Simulation summary

Within HSE06 ΔSCF on r2SCAN geometries, Nb substituting for Si (Nb_Si) in zinc-blende SiGe (an ordered alloy, charge +1, atom: Ge with 3 Si at 2.47 Å and 1 Nb at 2.82 Å, 2.8 Å from the defect) (remark: such values missed their lab check; one k-point can split like atoms by about 0.3 eV) is found to have a Ge 2p XPS chemical shift relative to the defect-free host of 0.12 eV.
Within PBEsol ΔSCF on r2SCAN geometries, S on Ge's site next to interstitial F in diamond-cubic Ge (Fd-3m) (at the measured lattice, charge -1, atom: Ge with 1 F at 1.85 Å and 3 Ge at 2.42 to 2.47 Å, 1.8 Å from the defect) (remark: such values missed their lab check; one k-point can split like atoms by about 0.3 eV) is found to have a Ge 2p XPS chemical shift relative to the defect-free host of 0.25 eV.
Within PBEsol ΔSCF on HSE06 geometries, a Ge atom (bonded to 3 Si at 2.39 to 2.47 Å; 2.0 Å from the defect's centre; 6.6 Å into the Si0.75Ge0.25 from the interface) at a Ge vacancy (charge -1; spin moment 1 μB; 7.7 Å into the Si0.75Ge0.25 from the interface) in a stack of SiO2 on (001)-oriented Si0.75Ge0.25 strained to match the silicon lattice (remark: atoms' shifts narrowly missed their lab check; one small model of the interface; the alloy is an ordered stand-in; the mean of any spin-split line) is found to have a Ge 2p core-level shift (CLS) referenced to the same atom in the defect-free cell of -0.71 eV.
Within HSE06 ΔSCF, a Ge atom (bonded to 1 F at 1.75 Å, 1 Si at 2.45 Å and 2 Ge at 2.47 to 2.50 Å; bonded to the added F; 0.5 Å into the Si0.25Ge0.75 from the interface) at a Ge dangling bond (backed by two Ge and one Si) with added F (charge 0; 0.2 Å into the amorphous SiO2 from the interface) in a stack of relaxed-Si0.25Ge0.75(001)/SiO2 heterostructure (remark: atoms' shifts narrowly missed their lab check; one small model of the interface; the alloy is an ordered stand-in) is found to have a Ge 2p CLS vs. the mean BE in the defect-free Si0.25Ge0.75 interior of 0.83 eV.
A H–Ge defect pair (H_i–Ge_La) in hexagonal lanthanum oxide (P-3m1, no. 164) (charge +2, atom: Ge with 4 O at 1.77 to 1.80 Å, part of the defect) was studied in HSE06 ΔSCF on r2SCAN geometries (remark: such values missed their lab check), where its Ge 2p core-level binding energy shift relative to substitutional Ge on the La site in charge state +1 equals 0.10 eV.
Within PBEsol ΔSCF on HSE06 geometries, a Ge atom (bonded to 1 N at 1.92 Å and 3 Ge at 2.43 to 2.54 Å; bonded to the added N; 1.9 Å into the Ge from the interface) at a Ge dangling bond (backed by three Ge) with N in place of the Ge (charge 0; 1.1 Å into the Ge from the interface) in a stack of Al2O3/Ge(001) stack (remark: atoms' shifts narrowly missed their lab check; one small model of the interface) is found to have a Ge 2p core-level shift (CLS) referenced to the same atom in the defect-free cell of 0.38 eV, a Ge 2p chemical shift due to initial-state effects, relative to the same atom in the defect-free system of 0.36 eV and a Ge 2p ΔBE, final-state part (with defect minus without, same atom) of 0.02 eV.